DFT results

La₃Zn₂Si (#65) | DFT (PBEsol) | mean atomic volume: 24.8 Å^3/atom
In₂Ga₂PAs₃ (#25) | DFT (PBEsol) | mean atomic volume: 24.6 Å^3/atom
LuScIn₄S₈ (#12), -3% biaxial strain parallel to (010), zero out-of-plane strain | hybrid DFT (HSE06) | density of states within about 0.4 eV of the Fermi energy: 0.322 states/eV per atom | energy relative to the unstrained structure: 18.63 meV atom⁻¹ | average of the two in-plane principal stresses (tension taken as positive): -4.431 GPa
Pd₅Cd (#10) | DFT-LDA | density of states within about 0.4 eV of the Fermi energy: 1.087 states/eV per atom